DFT results

orthorhombic francium lithium magnesium iodide (FrLiMgI4) (space group I222, #23), compare: mixture; DFT (PBEsol); E_g (PBEsol): 3.84 eV
hexagonal nickel indium hydride (Ni3InH) (space group P63/mmc, #194), element: H; DFT (PBE); mean binding energy of hydrogen in the compound: 0.33 eV/atom; volume change upon hydrogen uptake relative to the hydrogen-free structure: 2.9 %; decomposition energy after full hydrogen extraction (negative if stable): 30 meV/atom; absolute H-induced volumetric strain relative to the emptied crystal: 2.9 %; average H binding energy: 0.33 eV
Al2SnO5 (space group C2/c); r2SCAN meta-GGA; volume: 10.0 Å3/atom
tetragonal MnClF2 (space group P4/mmm, #123); r2SCAN meta-GGA; calculated bandgap: 0.00 eV
orthorhombic thallium barium mercury selenide (Tl2BaHgSe4) (space group I222, #23); r2SCAN+rVV10; shear modulus: 21 GPa; Young's modulus: 54 GPa
AlPO4·2H2O (space group P21/c); HSE06 hybrid DFT; calculated direct band gap: 7.64 eV
tetragonal Ca-Hg-Zn compound CaHg2Zn2 (space group I4/mmm, #139); r2SCAN meta-GGA; net magnetization: 0.00 μB per atom
B2 ScPt (space group Pm-3m, #221); DFT (PBE); shear modulus: 41.2 GPa; Young's modulus: 112 GPa
tetragonal lanthanum gallium nitride (LaGaN2) (space group I-42d, #122); HSEsol; formation energy from the elements: -0.93 eV/atom
cubic manganese selenide (MnSe) (space group Pm-3m, #221); DFT (PBE); largest site-resolved magnetic moment: 3.80 μ_B; magnetization: 0.00 T; magnitude of the spin polarisation P at the Fermi energy: 0.0 %; magnetic energy difference ΔE = E_other − E_FM (lowest-energy other order): -101 meV per magnetic atom
cubic Mg-Pd-Sn compound Mg3Pd3Sn4 (space group Im-3m, #229); r2SCAN meta-GGA; net magnetization: 0.00 μB per atom
cubic lead vanadium fluoride (PbVF6) (space group Fm-3m, #225), element: K; r2SCAN+U; average K intercalation voltage: 3.68 V
trigonal lithium lanthanum antimonide (Li3LaSb2) (space group P-3m1, #164); r2SCAN+rVV10; crystallographic density D_x: 4.86 g/cm³; signed distance to the hull of all other phases (positive above): -33 meV/atom; crystal binding energy relative to isolated atoms: 3.47 eV/atom
orthorhombic magnesium thorium sulfide (MgThS3) (space group Pnma, #62); r2SCAN meta-GGA; net magnetization: 0.00 μB per atom
orthorhombic cesium mercury germanide (Cs2HgGe4) (space group Pmmn, #59); HSE06 hybrid DFT; calculated direct band gap: 1.51 eV
tetragonal beryllium vanadium oxide (BeV2O4) (space group I41/a, #88); r2SCAN+U; volume: 9.1 Å3/atom
monoclinic strontium beryllium fluoride (SrBe2F6) (space group P2, #3); r2SCAN0; volume: 12.4 Å3/atom
Yb3As2 (space group R-3); DFT (PBE); crystallographic density D_x: 8.59 g/cm³; signed distance to the hull of all other phases (positive above): 39 meV/atom; crystal binding energy relative to isolated atoms: 3.32 eV/atom; Fermi-level density of states: 1.06 per eV per atom
NbMnSi (space group P-62m); r2SCAN meta-GGA; crystallographic density D_x: 6.77 g/cm³; signed distance to the hull of all other phases (positive above): 15 meV/atom
orthorhombic lithium thallium cobalt sulfide (LiTlCoS2) (space group Cccm, #66); r2SCAN meta-GGA; net magnetization: 0.00 μB per atom
orthorhombic CuPS (space group Imm2, #44); HSEsol; formation energy from the elements: -0.30 eV/atom
LiCaZr2F11 (space group P1); r2SCAN meta-GGA; net magnetization: 0.00 μB per atom
monoclinic LaThPSe3 (space group P21/m, #11); r2SCAN+rVV10; shear modulus: 44 GPa; Young's modulus: 113 GPa
monoclinic nickel manganese chloride (NiMnCl4) (space group P2/m, #10); DFT (PBE); calculated direct band gap: 0.69 eV